Computed values

[r2SCAN] CsKPbO3 (C2/c): electrons per atom (filled shells, Pb 6p) = 1.0, band centre from the valence band top (filled shells, Pb 6p) = -2.47 eV, electrons per atom (filled shells, O 2p) = 5.0, band centre from the valence band top (filled shells, O 2p) = -1.15 eV